Simulation summary

zinc-blende InP (F-43m), Cr on In's site
functional: HSE06
remark: this method missed its lab check
highest stable charge: 1 e
lowest stable charge: -1 e

gaseous ScOCl, name: chlorooxoscandium
functional: ωB97M-V//ωB97X-D3(BJ)
remark: not checked against measurements
vertical ionization energy: 10.25 eV
adiabatic ionization energy: 9.61 eV
vertical electron affinity: 1.14 eV
adiabatic electron affinity: 1.24 eV
anion vertical detachment energy: 1.32 eV

5-layer stack of WS2 in AbA CaC AcA BaB AbA stacking, sites lettered from the bottom, anions in capitals
functional: optB86b-vdW
remark: not checked against measurements
mean electrostatic potential at layer 2's atoms minus layer 1's (from the bottom): 63.7 mV
mean electrostatic potential at layer 3's atoms minus layer 2's (from the bottom): 0.7 mV
mean electrostatic potential at layer 4's atoms minus layer 3's (from the bottom): 56.9 mV
mean electrostatic potential at layer 5's atoms minus layer 4's (from the bottom): -7.3 mV

dipolar dissociation (DD) channel e⁻ + RuH<sub>2</sub>(CO)<sub>3</sub> → H⁻ + [RuH(CO)<sub>3</sub>]⁺ + e⁻ (gas phase)
functional: CCSD(T)//ωB97X-D3(BJ)
remark: not checked against measurements
thermochemical threshold energy at 0 K: 9.46 eV

gaseous SiHMe⁻, doublet, anion of: hydrido(methyl)silicon
functional: ωB97X-D3(BJ)
Hirshfeld charge on the Si atom: -0.51 e
Hirshfeld charge on the lone H on the central Si: -0.18 e
Hirshfeld charge on the methyl ligand: -0.31 e
Hirshfeld spin population on the Si atom: 0.86
Hirshfeld spin population on the lone H on the central Si: 0.04
Hirshfeld spin population on the methyl ligand: 0.10

an O vacancy with added N near the interface of monoclinic HfO2(001) on amorphous SiO2, 0.2 Å into the monoclinic HfO2 from interface 1
functional: HSE06
remark: one site in one model; the defect moves or rebonds away from this site; not checked against measurements
passivation reaction energy (negative if exothermic) exchanging atoms with N2 molecules (Fermi level at mid-gap of monoclinic HfO2): 2.24 eV
passivation reaction energy (negative if exothermic) from NH3, releasing 3/2 H2 (Fermi level at mid-gap of monoclinic HfO2): 3.35 eV

Σ33 (225)[1-10] symmetric tilt grain boundary in rock-salt MgO
functional: r2SCAN
remark: from thin grains and few k-points, so it can be tenths of an eV off; the two grains' band edges are offset, which narrows the gap
calculated band gap: 3.42 eV

amorphous Al<sub>2</sub>O<sub>3</sub> with 7.2 OH groups/nm², C atom (in CH3O3S; bonded to 3 H and S) of reacted MeSO3H (split into CH3O3S (on Al) and H (on O)), coverage 0.90 per nm²
functional: PBEsol ΔSCF on r²SCAN+rVV10 geometries
remark: not checked against measurements; one small patch, and a learned potential made the glass; the surface is metastable, as it has a lower form; other products may be lower
core-level C 1s binding-energy shift (relative to C bonded to 3 H and S in gaseous MeSO3H): -0.79 eV

aqueous cleavage of the Ga-O bond of Ga(OH)2(H2O)-OSn(OH)3 (a cluster model of an oxide of In, Ga, Zn or Sn, such as IGZO or ITO) by H2O2 (keeping its O-O bond), 3 further explicit waters, etchant at 1 mol/L, a path on which the metal first binds the new group
functional: r²SCAN-D4/SMD//B3LYP-D4
remark: this method missed its lab check; the metal has fewer neighbors than in many solids, so may react far more easily than its film; the metal may hold too few waters; ωB97M-V's barriers on metals are below measured ones; forms with a further bridge, which can be much lower, were left out
Gibbs energy barrier at 25 °C (largest rise from the reactants or any minimum reached first): 59.6 kJ/mol
log10 of the Eyring rate per bond in s⁻¹ (25 °C, 1 mol/L of etchant): 2.3

cleavage of hydrogen from surface-bound CoH(PF<sub>3</sub>)<sub>2</sub>, with Co(PF<sub>3</sub>)<sub>2</sub> and H both staying adsorbed, on CoSi<sub>2</sub>(111) terminated by silicon
functional: RPBE//rev-vdW-DF2
remark: this method puts whole depositions too far uphill
reaction energy (each species adsorbed separately): -0.37 eV

clean (0001) facet of Ru, reaction HfCp2Cl2 → C10H9Cl2Hf* + H* (by C-H scission; HfCp2Cl2 = dichlorobis(cyclopentadienyl)hafnium) at a full inhibitor layer of acetic acid (bound by AcOH → C2H3O2* + ½ H2; 7.6 per nm²), 1.57 nm² cell, gas at 10 Pa
functional: transition-state theory on r²SCAN+rVV10
remark: not checked against measurements; a surface atom is drawn up, over an unknown barrier; from a constrained structure, not a true saddle; the final products' energy is unknown; with estimated vibrations
log10 of the net rate per site in s⁻¹, ignoring competing reactions (150 °C): -66.9
log10 of the net rate per site in s⁻¹, ignoring competing reactions (250 °C): -54.4
log10 of the net rate per site in s⁻¹, ignoring competing reactions (350 °C): -45.9

bulk solid MnCl<sub>2</sub> (R-3m), etch reaction MnCl2(s) + NH3(g) → MnCl2(NH3)(g)
functional: RPBE//r²SCAN+rVV10
remark: only r2SCAN+rVV10 has a lab check's verdict
overall reaction energy per atom removed: 0.09 eV

WF6 adsorbed on α-cristobalite SiO2(101) with 4.9 single silanols per nm², coverage 0.61 per nm², intact
functional: rev-vdW-DF2//r²SCAN+rVV10
remark: the same calculation in r2SCAN+rVV10 missed its lab check
adsorption energy (negative if bound): -0.26 eV

pair of neutral C and O atoms in vacuum, lowest electronic state found, head-on collision, by centre-of-mass energy
functional: scalar-relativistic MP2
remark: not checked against measurements
distance of closest approach (at 1 eV): 0.822 Å
distance of closest approach (at 3 eV): 0.806 Å
distance of closest approach (at 10 eV): 0.761 Å
distance of closest approach (at 30 eV): 0.679 Å
distance of closest approach (at 100 eV): 0.542 Å
distance of closest approach (at 300 eV): 0.3826 Å

gas-phase dissociation Me2NNH2⁺ → (CH3)2NNH + H⁺, parent molecule: 1,1-dimethylhydrazine
functional: ωB97M-V//ωB97X-D3(BJ)
remark: not checked against measurements
dissociation energy at 0 K: 9.64 eV

clean TiN (100) facet, reaction Mo(cht)(CO)3 → C10H7MoO3* + H* (by C-H scission, on the surface's metal atoms; Mo(cht)(CO)3 = tricarbonyl(cycloheptatriene)molybdenum), 1.16 nm² cell
functional: RPBE//r²SCAN+rVV10
remark: not checked against measurements
reaction energy (from the separated reactants to the adsorbed products): 1.30 eV

aqueous cleavage of the Si-O bond of Si(OH)3-OSO2OH (a cluster model of SiO2 in sulfuric acid) by water (helped by H3PO4), 3 further explicit waters, etchant at 1 mol/L, associative path
functional: ωB97M-V/SMD//B3LYP-D4
remark: this method missed its lab check
Gibbs energy of the reactant complex relative to the separated reactants (25 °C): -28.1 kJ/mol
Gibbs energy of the first transition state relative to the separated reactants (Si-O forms, 25 °C): 11.0 kJ/mol
Gibbs energy of the intermediate relative to the separated reactants (adduct, 25 °C): -5.0 kJ/mol
Gibbs energy of the second transition state relative to the separated reactants (Si-O breaks and H transfer, 25 °C): -1.7 kJ/mol
Gibbs energy of the product complex relative to the separated reactants (25 °C): -33.0 kJ/mol

reaction Al(EtCp)* → Al* + (EtCp)* on Al-terminated RuAl(100)
functional: RPBE//rev-vdW-DF2
remark: DFT didn't follow the whole path
activation barrier from the adsorbed reactant: 0.70 eV
energy of the transition state relative to the gas-phase reactant: 0.56 eV

cleavage of hydrogen from surface-bound CH<sub>3</sub>CHCH, with CH<sub>3</sub>CCH and H both staying adsorbed, on NbSi<sub>2</sub>(10-12) terminated by silicon
functional: harmonic transition-state theory on rev-vdW-DF2
remark: this method missed its lab check on barriers
log10 of the forward rate constant in s⁻¹ (200 °C): 6.3
log10 of the forward rate constant in s⁻¹ (300 °C): 7.3
log10 of the forward rate constant in s⁻¹ (400 °C): 8.0
log10 of the backward rate constant in s⁻¹ (300 °C, per site at unit coverages): 5.8

gas-phase reaction Zr(N(CH3)2)4 → Zr(CH3NCH2)(N(CH3)2)2 + HN(CH3)2
functional: r²SCAN-D4//PBE0-D3(BJ)
remark: the same calculation in ωB97M-V missed its lab check on main-group barriers; the saddle lies below the separated products
activation enthalpy at 298 K (one step): 138.4 kJ/mol

gas-phase cleavage of the parent ion ZrCl(OH)⁺ into the fragment ion Zr(OH)⁺ and atomic Cl
functional: ωB97M-V//ωB97X-D3(BJ)
remark: not checked against measurements
dissociation energy at 0 K: 4.69 eV

Si (Fd-3m) with In on 1.85% of the Si sites (9.2×10²⁰ cm⁻³), periodic array of neutral dopants, at the undoped r2SCAN lattice, no spin-orbit coupling
functional: HSE06 on r²SCAN geometries
remark: not checked against measurements; its carriers are neither clearly free nor bound
band velocity relative to the undoped band's (corrected for the array's band folding, valence band, at the level that one hole per dopant would reach): 0.97
spectral weight kept by the unfolded band (valence band, at the level that one hole per dopant would reach): 65 %
share of the band on In (valence band, at the level that one hole per dopant would reach): 14 %
share of the band on the replaced atom before doping (valence band, at the level that one hole per dopant would reach): 1.9 %

the gas-phase reaction ZnHPh → Zn + C6H6
functional: transition-state theory on ωB97M(2)//PBE0-D3(BJ)
remark: not checked against measurements
log10 of the high-pressure rate constant in s⁻¹ (200 °C): -24.6
log10 of the high-pressure rate constant in s⁻¹ (300 °C): -17.7
log10 of the high-pressure rate constant in s⁻¹ (400 °C): -13.0

two Sc atoms substituting for Al, paired, at the 180° domain wall on (21-30) in wurtzite AlN, an IDB* with a kink every 2½ cells, whose step moves those kinks, charge 0, defect at (0.333, 0.667, 0) and (-0.333, 0.333, 0.5) of the non-polar parent's cell, one defect per 82 Å² of wall
functional: HSE06 on r²SCAN+rVV10 geometries
remark: not checked against measurements
highest overall climb for the wall to pass the defect (easier direction): 1.095 eV
highest overall climb for the wall to pass the defect (harder direction): 1.095 eV
barrier for the same area of wall without the defect: 1.011 eV